Calculations on CrNb<sub>9</sub> [#123] (cell parameters taken from TiNb<sub>9</sub>) with BEEF-vdW yield a density of states within about 0.2 eV of the Fermi energy of 1.562 states/eV per atom.

With HSE12, we obtain for Sr2Pt3Ag4 [Fmmm] a density of states within about 0.2 eV of the Fermi energy of 0.236 states/eV per atom.

With LDA, we obtain for TaV<sub>2</sub>MoO<sub>6</sub> [#146] a density of states within about 0.2 eV of the Fermi energy of 0.538 states/eV per atom, a spin polarisation near the Fermi level of 71.85 % and a highest spin moment of any atom of 1.460 μB.

Calculations on ScZrBi [#129] with HSE06 yield a density of states within about 0.2 eV of the Fermi energy of 0.647 states/eV per atom.

With r2SCAN+SOC, we obtain for Rh<sub>4</sub>Zn<sub>3</sub>Bi [#139] a density of states within about 0.2 eV of the Fermi energy of 0.229 states/eV per atom.

With r2SCAN, we obtain for γ-MoC [#187] a density of states within about 0.2 eV of the Fermi energy of 0.196 states/eV per atom and a ⟨v<sub>F</sub>⟩ of 5.822 10⁵ m/s.

With r2SCAN, we obtain for Co3Pt [I4/mmm] (-1.5% uniaxial strain along [001]) a density of states within about 0.2 eV of the Fermi energy of 0.899 states/eV per atom, a spin polarisation near the Fermi level of -70.43 % and a highest spin moment of any atom of 2.006 μB.

With r2SCAN, we obtain for La<sub>2</sub>Ru<sub>2</sub>Al<sub>2</sub>C [#12] a density of states within about 0.2 eV of the Fermi energy of 0.538 states/eV per atom.

With LDA, we obtain for Mg<sub>2</sub>Ge<sub>2</sub>Se<sub>3</sub>Te<sub>3</sub> [#8] (biaxially strained by +1% in the (001) plane) a density of states within about 0.2 eV of the Fermi energy of 0.151 states/eV per atom.

Calculations on YNiAl<sub>4</sub>Ge<sub>2</sub> [#166] with LDA yield a density of states within about 0.2 eV of the Fermi energy of 0.210 states/eV per atom.

Calculations on TiCr5Ge2 [P-4m2] (at 12 GPa) with r2SCAN-L yield a density of states within about 0.2 eV of the Fermi energy of 0.650 states/eV per atom.

With LDA, we obtain for BaAuO2 [Cmmm] a density of states within about 0.2 eV of the Fermi energy of 0.333 states/eV per atom.

With PBEsol, we obtain for LaY<sub>2</sub>Co<sub>4</sub>Ga<sub>2</sub> [#12] a density of states within about 0.2 eV of the Fermi energy of 0.912 states/eV per atom, a spin polarisation near the Fermi level of -9.55 % and a highest spin moment of any atom of 0.480 μB.

Calculations on Co<sub>3</sub>Pt<sub>2</sub>PdNi<sub>2</sub> [#47] (+2.4% uniaxial strain parallel to [001]) with r2SCAN yield a density of states within about 0.2 eV of the Fermi energy of 0.802 states/eV per atom, a spin polarisation near the Fermi level of -63.50 %, a highest spin moment of any atom of 2.157 μB, a strain energy of 3.599 meV atom⁻¹ and a longitudinal stress in uniaxial tension (+) or compression (−) of 3.987 GPa.

With AM05, we obtain for Mg<sub>2</sub>Ir<sub>3</sub>Ga [#166] (cell parameters taken from Mg<sub>2</sub>Co<sub>3</sub>Ga) a density of states within about 0.2 eV of the Fermi energy of 1.048 states/eV per atom.

Calculations on Co<sub>5</sub>AlCu [#107] with EV93 yield a density of states within about 0.2 eV of the Fermi energy of 1.031 states/eV per atom, a spin polarisation near the Fermi level of -66.77 % and a highest spin moment of any atom of 1.745 μB.

Calculations on TaTi [#129] (biaxially strained by -3% in the (100) plane) with PBEsol yield a density of states within about 0.2 eV of the Fermi energy of 1.820 states/eV per atom, a ⟨v<sub>F</sub>⟩ of 3.294 10⁵ m/s, a strain energy of 15.87 meV atom⁻¹ and an average in-plane stress (tensile positive) of -4.080 GPa.

With rSCAN, we obtain for NiSbSn [#166] (biaxially strained by -0.5% in the (0001) plane) a density of states within about 0.2 eV of the Fermi energy of 0.490 states/eV per atom.

With MGGAC, we obtain for ZrCo<sub>2</sub>Sb<sub>2</sub> [#164] a density of states within about 0.2 eV of the Fermi energy of 0.671 states/eV per atom.

With r2SCAN, we obtain for Ni<sub>3</sub>CuSn<sub>3</sub> [#8] a density of states within about 0.2 eV of the Fermi energy of 0.507 states/eV per atom.

With TM, we obtain for AgPtCuAl<sub>5</sub> [#99] (ε = +1.5% along [001], all other strain components zero) a density of states within about 0.2 eV of the Fermi energy of 0.301 states/eV per atom.

With r2SCAN+D3(BJ)-ATM, we obtain for La<sub>3</sub>Cu<sub>2</sub>Zn<sub>4</sub> [#12] a density of states within about 0.2 eV of the Fermi energy of 0.769 states/eV per atom.

Calculations on CrW<sub>3</sub>C<sub>2</sub>N<sub>2</sub> [#156] with OFR2 yield a density of states within about 0.2 eV of the Fermi energy of 0.346 states/eV per atom.

With r2SCAN, we obtain for SrIrNi [#74] (+1.6% uniaxial strain parallel to [100]) a density of states within about 0.2 eV of the Fermi energy of 0.718 states/eV per atom, a strain energy of 2.082 meV atom⁻¹ and a longitudinal stress in uniaxial tension (+) or compression (−) of 1.955 GPa.

With HSE06, we obtain for LaCoGeN [P4/nmm] a density of states within about 0.2 eV of the Fermi energy of 0.256 states/eV per atom.

Calculations on CrPt<sub>2</sub> [#63] with r2SCAN yield a density of states within about 0.2 eV of the Fermi energy of 1.157 states/eV per atom, a spin polarisation near the Fermi level of 54.55 % and a highest spin moment of any atom of 3.211 μB.

With MS2, we obtain for InGa<sub>2</sub>Se<sub>4</sub> [#111] (biaxially strained by +2.4% in the (100) plane) a density of states within about 0.2 eV of the Fermi energy of 0.315 states/eV per atom.

Calculations on La<sub>2</sub>V<sub>2</sub>C<sub>3</sub> [#12] with WC yield a density of states within about 0.2 eV of the Fermi energy of 0.646 states/eV per atom.

With WC, we obtain for Hf<sub>3</sub>FeRh<sub>2</sub> [#123] a density of states within about 0.2 eV of the Fermi energy of 0.809 states/eV per atom, a spin polarisation near the Fermi level of 13.23 % and a highest spin moment of any atom of 1.017 μB.

Calculations on PdAu<sub>2</sub>Zn<sub>5</sub> [#139] (under an applied pressure of 8 GPa) with LDA yield a density of states within about 0.2 eV of the Fermi energy of 0.204 states/eV per atom.

With PBEsol, we obtain for V [#229] (+0.75% uniaxial strain parallel to [111]) a density of states within about 0.2 eV of the Fermi energy of 1.745 states/eV per atom, a ⟨v<sub>F</sub>⟩ of 4.054 10⁵ m/s, a strain energy of -0.019 meV atom⁻¹ and a longitudinal stress in uniaxial tension (+) or compression (−) of 0.276 GPa.

With r2SCAN, we obtain for NiCu<sub>2</sub>Sn<sub>4</sub> [#166] a density of states within about 0.2 eV of the Fermi energy of 0.380 states/eV per atom.